{"compound": "h-boron nitride", "space_group": "P63/mmc, No. 194", "system": "B_N-B_N, at the measured lattice, charge -1, spin 1/2, about Cs symmetry, nucleus: B with 2 N at 1.47 to 1.51 Å and 1 B at 1.69 Å, 1.69 Å from the atom with the most spin, mean of 2 alike", "method": "HSE06", "boron-11 quadrupole coupling constant (QCC) [MHz]": 3.27, "ηQ": 0.26, "Voronoi spin population of the atom [electrons]": 0.125, "s contribution to the site's PAW-sphere spin magnetisation [electrons]": 0.007, "p-projected spin magnetization within the atom's PAW sphere [electrons]": 0.053}
{"compound": "gallium nitride (GaN)", "system": "B_Ga-F_i, charge 0, spin 1/2, about Cs symmetry, nucleus: B with 1 F at 1.38 Å and 3 N at 1.62 to 1.63 Å, part of the defect, 3.38 Å from the atom with the most spin", "method": "HSE06", "boron-11 quadrupole coupling constant (QCC) [MHz]": 0.73, "ηQ": 0.06, "Voronoi spin population of the atom [electrons]": 0.011, "s contribution to the site's PAW-sphere spin magnetisation [electrons]": 0.002, "p-projected spin magnetization within the atom's PAW sphere [electrons]": 0.011}